DFT results

1. In0.8125Ga0.1875Sb/InAs0.25Sb0.75 on In0.8125Ga0.1875Sb(001): HSE06 with spin–orbit coupling (remark: a layer has next to no gap) CBO (InAs0.25Sb0.75 relative to In0.8125Ga0.1875Sb) -0.254 eV, VBO (In0.8125Ga0.1875Sb relative to InAs0.25Sb0.75) 0.0775 eV, calculated E_g(In0.8125Ga0.1875Sb) 0.0865 eV, calculated E_g(InAs0.25Sb0.75) -0.0905 eV
2. I4/mmm KrF2(112) on Fm-3m NaF(100): r2SCAN+rVV10 with HSE06 band edges VBO (KrF2 relative to NaF) -1.75 eV, CBO (KrF2 relative to NaF) -5.95 eV
3. Ru4Si3 (001) (Pnma) grown on Cu2SnS3 (010) (Cc): r2SCAN+rVV10 (remark: this method failed a lab check: work of separation) interface separation energy 2.39 J/m²
4. Hf3Ge2 on Ge(110): r²SCAN interfacial energy γ 1.20 J/m²
5. CoPt (001) (P4/mmm) grown on SnS2 (0001) (P-3m1): r2SCAN+rVV10 (remark: this method failed a lab check: work of separation) interface separation energy 2.49 J/m²
6. Fm-3m Ni(100) on I4/mmm K2HgO2(001): r2SCAN+rVV10 shortest interatomic distance across the interface 3.32 angstrom, interface dipole Δ 1.96 eV
7. SrY2O4 (100) (Pnma) grown on CdS (10-10) (P6_3mc): r2SCAN+rVV10 interface separation energy 0.527 J/m², shortest interatomic distance across the interface 2.16 angstrom, interface dipole Δ -1.21 eV
8. Ru (10-10) (P6_3/mmc) grown on Ti5Se4 (110) (I4/m): r2SCAN+rVV10 interface separation energy 2.68 J/m², shortest interatomic distance across the interface 2.44 angstrom, contact potential difference 1.22 eV
9. a-Hf0.8Ba0.2O1.1N0.47/GaN: dielectric-dependent PBE0 (remark: a learned potential made the glass) calculated E_g (insulator) 4.42 eV
10. rhombohedral S1 Sc2 Te1 [#160]: r²SCAN formation energy per atom -1.72 eV per atom
11. monolayer ZrNCl on AuAl2(111): r2SCAN+rVV10 with HSE06 band edges (remark: this method failed a lab check: a barrier's change between two contacts, against spectra) φ_Bn 0.123 eV, φ_Bp 2.76 eV
12. TiSi2 (021) (Cmcm) grown on AlP (110) (F-43m): r2SCAN+rVV10 shortest interatomic distance across the interface 2.23 angstrom, interface dipole Δ 0.428 eV
13. CuInS2 (110) (I-42d) covered by BN (0001) (P6_3/mmc), lattice match 2: r2SCAN+rVV10 with HSE06 band edges VBO (BN relative to CuInS2) -1.44 eV, CBO (BN relative to CuInS2) 2.89 eV
14. P63/mmc Ti(0001) on Pmn21 Ag3AsS4(010): r2SCAN+rVV10 with HSE06 band edges (remark: this method failed a lab check: a barrier's change between two metals on one substrate) φ_Bn 0.907 eV, φ_Bp 0.682 eV
15. Li (100) (Im-3m) grown on GaN (110) (F-43m): r2SCAN+rVV10 (remark: this method failed a lab check: work of separation) interface separation energy 2.24 J/m²
16. Al (111) (Fm-3m) grown on GaF3 (0001) (R-3c): r2SCAN+rVV10 shortest interatomic distance across the interface 1.72 angstrom